DFT results

Calculations on ordered In2Al0.5Ga2.5As4Bi (C2, no. 5) with PET-OMat-S (machine-learned potential) yield a formation energy from the elements of -0.19 eV per atom. With HSE06, we obtain for As2Rh2Sr (P2_1/c, no. 14) (remark: doubtful: it includes the strain energy of another functional's geometry) a formation energy from the elements of -0.98 eV per atom. Calculations on CoSn2 (cobalt distannide) (I4/mcm, no. 140) with PBEsol yield a formation energy from the elements of -0.15 eV per atom. With r2SCAN, we obtain for Pt8Zn3 (C2/m, no. 12) a formation energy from the elements of -0.32 eV per atom. With vdW-DF3-opt2, we obtain for KHBr2 (I4/mcm) a formation energy from the elements of -1.23 eV per atom. With r2SCAN, we obtain for C2Mn4PtV (Immm, no. 71) a formation energy from the elements of -0.01 eV per atom. Calculations on IrRh2Sc3Sn3 (P-62m, no. 189) with r²SCAN+SOC (remark: doubtful: it includes the strain energy of another functional's geometry) yield a formation energy from the elements of -0.87 eV per atom. With HSE06, we obtain for La2PtSi2 (C2/m, no. 12) (remark: doubtful: it includes the strain energy of another functional's geometry) a formation energy from the elements of -1.09 eV per atom. With r²SCAN+rVV10, we obtain for CoTaTe5 (Cmcm, no. 63) a formation energy from the elements of -0.25 eV per atom. Calculations on IrMg4Rh3 (R-3m, no. 166) with HSE06 (remark: doubtful: it includes the strain energy of another functional's geometry) yield a formation energy from the elements of -0.54 eV per atom. Calculations on In4Al4As5Sb3 (Cm) with PET-OMAD-S (machine-learned potential) yield a formation energy from the elements of -0.20 eV per atom. With PET-OMat-S (machine-learned potential), we obtain for AgCd2Ge2Li3Se6Te2 (P1, no. 1) a formation energy from the elements of -0.59 eV per atom. Calculations on Mg6S4SeTe (P1, no. 1) with LDA (remark: doubtful: it includes the strain energy of another functional's geometry) yield a formation energy from the elements of -1.35 eV per atom. Calculations on Cs2SnCl6 (P-3m1) with HSE06 yield a formation energy from the elements of -1.62 eV per atom. With r2SCAN, we obtain for AlNbNiRu (F-43m, no. 216) a formation energy from the elements of -0.48 eV per atom. With MS-PBEl, we obtain for InSn2Te4 (I-42d, no. 122) (remark: doubtful: it includes the strain energy of another functional's geometry) a formation energy from the elements of -0.20 eV per atom. With HSE06, we obtain for ordered Ga2S2Te0.75Se0.25 (Pmm2, no. 25) a formation energy from the elements of -0.69 eV per atom. Calculations on SrPd2As3P (Imm2) with MACE-MPA-0 (machine-learned potential) yield a formation energy from the elements of -0.48 eV per atom. Calculations on NiRu3Y4 (I4/mmm, no. 139) with HSE06 (remark: doubtful: it includes the strain energy of another functional's geometry) yield a formation energy from the elements of -0.45 eV per atom. Calculations on HfMoPdTi (P4mm, no. 99) with mBEEF yield a formation energy from the elements of -0.49 eV per atom. With PBEsol, we obtain for Pd5Pt4Zn (Pmmm, no. 47) a formation energy from the elements of -0.13 eV per atom. With r2SCAN, we obtain for IrZr (Cmcm, no. 63) a formation energy from the elements of -0.98 eV per atom. Calculations on AuGaTe2 (Ibam, no. 72) with rev-vdW-DF2 yield a formation energy from the elements of -0.19 eV per atom. With HSE06, we obtain for In3SbTe2 (IST) (Immm, no. 71) (remark: doubtful: it includes the strain energy of another functional's geometry) a formation energy from the elements of -0.27 eV per atom. With r²SCAN+SOC, we obtain for Ca2InIr2 (P4/mbm, no. 127) (remark: doubtful: it includes the strain energy of another functional's geometry) a formation energy from the elements of -0.44 eV per atom. With r2SCAN, we obtain for Mn2NiO16PtS4 (C2/m, no. 12) (remark: doubtful: it includes the strain energy of another functional's geometry) a formation energy from the elements of -1.31 eV per atom. With r2SCAN, we obtain for Ni2SeTe2 (P-1, no. 2) a formation energy from the elements of -0.15 eV per atom. With LDA, we obtain for SnGe3S6SeTe (R3m) (remark: doubtful: it includes the strain energy of another functional's geometry) a formation energy from the elements of -0.38 eV per atom. Calculations on Hf6Zn7 (R-3m, no. 166) with vdW-DF2 (remark: doubtful: it includes the strain energy of another functional's geometry) yield a formation energy from the elements of -0.15 eV per atom. Calculations on tetragonal diiron boride (I4/mcm, no. 140) with PET-OMat-S (machine-learned potential) yield a formation energy from the elements of -0.31 eV per atom. In experiments on it, the formation enthalpy is -17 kcal/mol (298 K). With vdW-DF-cx, we obtain for MgP2 (Pna21) (remark: doubtful: it includes the strain energy of another functional's geometry) a formation energy from the elements of -0.34 eV per atom. Calculations on Au2Ta3 (I4/mmm, no. 139) with PBEsol yield a formation energy from the elements of -0.18 eV per atom.